PBEsol gives Mg2CdP2 in P3m1 an elastic constant C13 of 35.55 GPa, an elastic constant C33 of 108.6 GPa, an elastic constant C44 of 28.44 GPa, a Poisson's ratio (Hill average) of 0.313, a longitudinal speed of sound in a polycrystal of 5.235 km/s and a transverse speed of sound in a polycrystal of 2.731 km/s. AM05 gives tetragonal BaSiClF5 in I4mm (remark: doubtful) a hole mass (harmonic mean over directions) of 5.023 m_e. LDA predicts that chalcopyrite LiInTe2 in I-42d has a highest zone-centre vibration of the computed cell of 358.4 cm⁻¹. rVV10 gives trigonal MnGa2O4 (manganese gallium oxide) in P-3m1 (remark: not the ground state) a lowest optical phonon at the zone centre (negative if imaginary) of -78.23 cm⁻¹. LDA gives Ag3Co3SeS5 in Cm (remark: doubtful: it includes the strain energy of another functional's geometry) an energy of formation of -0.39 eV/atom. LDA gives trigonal CaTlO6Cl in P312 a shear modulus (Hill average) of 37.60 GPa, a Young's modulus (Hill average) of 100.4 GPa, an elastic constant C11 of 209.0 GPa, an elastic constant C12 of 139.7 GPa and an elastic constant C13 of 46.37 GPa. PET-OMat-S (machine-learned potential) gives M'-type GdTaO4 a lowest optical phonon at the zone centre (negative if imaginary) of 97.46 cm⁻¹. r2SCAN+D3(BJ) gives rhombohedral Sb2Te3 (+1.6% axial strain along [1-100] at fixed cross-section) an energy relative to the unstrained cell of 1.956 meV/atom and a uniaxial stress, positive in tension of 1.185 GPa.